At the PBEsol level, Si solute substituting for Ta at the 71° mixed dislocation with Burgers vector 1/2⟨111⟩ in Ta (tantalum) (space group Im3̄m, cubic) (Burgers vector b = 1/2⟨111⟩, ξ = ⟨111⟩, glide on (110), linear defect density of 1 per 8.5 Å) shows a distance between Si and its closest neighboring atom at the core of 2.54 Å, a q_Löwdin(Si) at the dislocation core of -0.26 e, a distance of the lowest-energy site from the dislocation core centre of 1.4 Å and an excess Voronoi volume of its most stable site in the clean dislocation core of -4.4 %.